Crystal	Symmetry	Theory	Remark	Result
Al5Ga3O12	P1	DFT (r2SCAN)	-	max. Γ phonon freq. (computed cell) 785.2 cm^-1; formation energy referenced to the Pbcn phases of Ga$_2$O$_3$ and Al$_2$O$_3$ 1.828 meV/atom
anticotunnite Na$_2$S	-	DFT (PBEsol)	-	max. Γ phonon freq. (computed cell) 252.7 cm^-1
ZnAu$_2$GeSe$_4$	#82	DFT (PBEsol)	-	max. Γ phonon freq. (computed cell) 243.6 cm^-1
CrVMoNbC$_2$	#99	SevenNet-0 (machine-learned potential)	-	max. Γ phonon freq. (computed cell) 783.8 cm^-1; formation energy referenced to the P4mm phases of NbMoCr$_2$C$_2$ and NbMoV$_2$C$_2$ -7.854 meV/atom
GeTe2	Pbcn	DFT (PBEsol)	-	max. Γ phonon freq. (computed cell) 155.0 cm^-1
alpha-FeF$_3$	-	CHGNet 0.3.0 (machine-learned potential)	not the ground state	max. Γ phonon freq. (computed cell) 609.2 cm^-1
Ga$_2$AsN	#8	DFT (r2SCAN)	-	max. Γ phonon freq. (computed cell) 598.9 cm^-1; formation energy referenced to the P63mc phases of GaN and GaAs 202.3 meV/atom
Cr$_4$La$_2$Si$_3$GeC$_2$	#107	DFT (PBEsol)	doubtful: the cells may be in different spin or electronic states, so their differences needn't come from the stated change	max. Γ phonon freq. (computed cell) 661.7 cm^-1
Al$_6$InP$_4$Sb$_3$	#8	DFT (r2SCAN)	-	max. Γ phonon freq. (computed cell) 428.4 cm^-1
GaAlCO	#25	hybrid DFT (HSE06)	-	max. Γ phonon freq. (computed cell) 824.0 cm^-1; formation energy referenced to the P$\bar{4}$m2 phases of Al$_2$CO and Ga$_2$CO -10.11 meV/atom
KC$_2$N$_2$Br	#12	DFT (r2SCAN)	-	max. Γ phonon freq. (computed cell) 2187 cm^-1
AuCuBa$_4$O$_4$Cl$_2$	#12	hybrid DFT (HSE06)	-	max. Γ phonon freq. (computed cell) 618.1 cm^-1; formation energy referenced to the R$\bar{3}$m phases of Ba$_2$AuO$_2$Cl and Ba$_2$CuO$_2$Cl 0.730 meV/atom
NbTaAs$_2$P$_2$	#1	SevenNet-0 (machine-learned potential)	-	max. Γ phonon freq. (computed cell) 324.2 cm^-1; formation energy referenced to the Cm phases of TaNbAs$_4$ and TaNbP$_4$ 40.63 meV/atom
TiSrBaTe$_2$Se$_2$	#4	PET-OMat-S (machine-learned potential)	-	max. Γ phonon freq. (computed cell) 353.9 cm^-1
Au$_2$RbCsF$_8$	#44	r2SCAN+D3(BJ)-ATM	-	max. Γ phonon freq. (computed cell) 591.7 cm^-1
HfRuFeSi	Imm2	DFT (r2SCAN)	-	max. Γ phonon freq. (computed cell) 324.3 cm^-1